Simulation summary

Compound  System  Theory  Remark  Lowest-energy charge state with the Fermi level at the In0.5Ga0.5As valence band edge [e]  Stable charge state at the CBM of In0.5Ga0.5As [e]
Ga dangling bond (backed by three As) with Si in place of the Ga near the interface of Al2O3 on In0.5Ga0.5As(110)  interface 1 (upper (110) face of In0.5Ga0.5As under Al2O3), 1.1 Å into In0.5Ga0.5As  HISS  one site in one model; shallow levels aren't counted  2  0.00